ZrPt6Sn (space group P4/mmm), W substituting for Zr, 1 in 4 by r2SCAN -> DOS near EF (about ±0.4 eV) 0.421 states/eV per atom
Zr5Al2Sn (space group Fmmm, #69), substitutional Hf impurity at the Zr site (14-fold site), 1 out of 20 by r2SCAN+SOC -> DOS near EF (about ±0.4 eV) 1.099 states/eV per atom